DFT results

Calculations on LaYAu2Ga2 (P-3m1, no. 164) with DFT-r2SCAN yield an elastic modulus c11 of 187 GPa, an elastic modulus c12 of 72.2 GPa, an elastic modulus c13 of 53.4 GPa, an elastic modulus c33 of 113 GPa, an elastic modulus c44 of 37.7 GPa and an elastic modulus c14 of 5.8 GPa. Calculations on CuNiCoO4 (C2/m) with r2SCAN+U yield a calculated band gap of the insulating spin channel of 2.74 eV.